{"formula": "ordered Cs₀.₂₅Rb₀.₇₅HSe", "sg": "P1", "case": "-1% uniaxial strain along [100]", "xc": "PBEsol", "E(ε) − E(0) [meV atom⁻¹]": 0.267, "uniaxial normal stress (compression negative) [GPa]": -0.301}
{"formula": "Ba2TiCuN", "sg": "P4/mmm", "xc": "r2SCAN", "calculated band gap E_g [eV]": 0.00}
{"formula": "inverse Heusler Mn2RuSn", "sg": "F-43m", "case": "-1% biaxial strain in the (111) plane", "xc": "HISS", "electronic DOS in a window of about ±0.2 eV centered on the Fermi energy [states/eV per atom]": 0.290, "spin polarization around the Fermi energy [%]": 42.12, "max. atomic spin moment m_s [Bohr magnetons]": 4.290}
{"formula": "GaNi₂Nb", "sg": "P4/mmm", "xc": "PBEsol", "atomic volume [Å^3/atom]": 12.8}
{"formula": "AlGaInAs₃", "sg": "P3m1", "xc": "PBEsol", "remark": "without LO-TO splitting", "top zone-centre optical mode [cm^-1]": 358}
{"formula": "Al₂In₂Sc₃N₇", "sg": "R3̄m", "case": "-2% biaxial strain in the (0001) plane", "xc": "HSE06", "remark": "without LO-TO splitting", "top zone-centre optical mode [cm^-1]": 764}
{"formula": "InGaB2N4", "sg": "Amm2", "case": "+2.4% uniaxial strain along [010]", "xc": "r2SCAN", "E(ε) − E(0) [meV atom⁻¹]": 4.864, "uniaxial normal stress (compression negative) [GPa]": 6.692}
{"formula": "GaHfCa", "sg": "P4/nmm", "xc": "PET-MAD-S 1.6 (machine-learned potential)", "lowest zone-centre optic mode frequency (negative when imaginary) [cm^-1]": 59.56}
{"formula": "Bi₃Sn", "sg": "Pmm2", "xc": "vdW-DF3-opt2", "atomic volume [Å^3/atom]": 32.9}
{"formula": "Al₃As₂Sb", "sg": "P3m1", "xc": "PBEsol", "elastic constant C13 [GPa]": 34.53, "elastic constant C33 [GPa]": 127.0, "elastic constant C44 [GPa]": 30.39, "Hill-averaged Poisson ratio": 0.271, "hardness (Vickers, empirical estimate) [GPa]": 5.254, "polycrystalline longitudinal sound velocity [km/s]": 5.320}
{"formula": "Pb₂BaS₃", "sg": "Immm", "xc": "BLYP", "remark": "doubtful", "electron band mass [m_0]": 0.29}
{"formula": "AgCs₃F₄", "sg": "Immm", "xc": "r2SCAN", "electron band mass [m_0]": 0.65}